Calculated properties

Au2BaGeS2Se2 (P2_12_12, orthorhombic) was studied in r2SCAN meta-GGA, where its lattice constant a equals 7.997 Å, its lattice constant b equals 8.241 Å, its lattice constant c equals 6.528 Å, its density equals 6.376 g/cm³, its mean distance to the nearest neighbour equals 2.431 Å and its mean distance from Ge to its 4 nearest neighbours equals 2.317 Å.

Ag substituting for In in rock-salt InP (Fm-3m) (1 in 16) was studied in r2SCAN meta-GGA, where its lattice constant a equals 5.488 Å, its mean distance from the doped site to its 6 nearest neighbours equals 2.688 Å and its change in volume per atom equals -0.242 %.